DFT results

When substitutional Ta on the Si site at the C core of the basal 30° Shockley partial dislocation in SiC (P6_3mc) (4H polytype, Burgers vector 1/3⟨1-100⟩, line along ⟨11-20⟩, glide plane (0001), core structure: glide set, with its core atoms paired along the line, one defect per 12.3 Å of line) is calculated with r2SCAN meta-GGA (remark: this method missed its lab check in Si), the E_b to the dislocation (E_b > 0 attractive), E_F − E_VBM = 0.44 eV is 0.79 eV and the E_b to the dislocation (E_b > 0 attractive), E_F − E_VBM = 1.85 eV is 1.96 eV.

When Ni on Ga's site at the Ga core of the 30° Shockley partial in GaAs (F-43m) (Burgers vector 1/6⟨112⟩, line along ⟨110⟩, glide plane (111), core structure: glide set, with its core atoms paired along the line, one defect per 16.0 Å of line) is calculated with r2SCAN meta-GGA (remark: this method missed its lab check in Si), the binding energy to the dislocation (positive = attractive) for a mid-gap Fermi level, charge state 0 at the core and -1 in the bulk is 0.42 eV, the segregation energy to the dislocation for charge state 0, sign chosen so that positive means attraction is 0.61 eV and the segregation energy to the dislocation for charge state -1, sign chosen so that positive means attraction is 0.03 eV.

We ran HSE06 on r2SCAN geometries on interstitial Mn at the 90° Shockley partial in Si (Fd-3m) (Burgers vector 1/6⟨112⟩, line along ⟨110⟩, glide plane (111), core structure: glide set, with the double-period reconstruction, one defect per 15.4 Å of line) (remark: the same calculation in r2SCAN missed its lab check) and found that its E_b to the dislocation (E_b > 0 attractive), E_F − E_VBM = 0.09 eV is 0.43 eV and its E_b to the dislocation (E_b > 0 attractive), E_F − E_VBM = 0.97 eV is 0.40 eV.